DFT results

compound; space group; case; method; DOS within ~0.2 eV of E_F [states/eV per atom]
Nb₂Pt₃; Immm; (001)-oriented surface, 21.2 Å film; DFT (PBEsol); 0.880